Simulation summary

| formula | symmetry | system | theory | remark | result |
|---|---|---|---|---|---|
| MoRhCu2 | P4/mmm | - | SG4 | - | electronic density of states near the Fermi level (within about 0.2 eV) 1.177 states/eV per atom; mean carrier speed at the Fermi energy 2.977 10⁵ m/s |
| AgBiSe | Pnma | - | PET-MAD-S 1.6 (machine-learned potential) | - | E_form -0.11 eV/atom |
| KAlSeS | C2 | - | DFT (LDA) | doubtful: it includes the strain energy of another functional's geometry | E_form -1.20 eV/atom |
| ordered In0.25Ga0.25Al0.5N | I-42m | (001) biaxial strain, ε = -2.4% | GW (G₀W₀@r2SCAN) | - | calculated VBM–CBM gap 3.39 eV |
| In3GaAl2As6 | P3m1 | - | DFT-PBEsol | - | E_form -0.27 eV/atom |
| PtSi2 | Fm-3m | - | DFT-HSE06 | - | softest optical mode frequency at q = 0 (negative if unstable) 259.6 1/cm |
| BiInS3 | Cmc2_1 | - | r2SCAN+rVV10 | doubtful: it includes the strain energy of another functional's geometry | E_form -0.62 eV/atom |
| Zr2Co3Al | R-3m | - | DFT-HSE06 | - | elastic modulus C33 329.3 GPa; elastic modulus C44 42.38 GPa; Poisson's ratio (Voigt–Reuss–Hill average) 0.305; aggregate compressional wave velocity V_P 5.862 km s⁻¹; aggregate shear-wave velocity V_S 3.106 km s⁻¹; θ_D from elastic constants 427.8 K |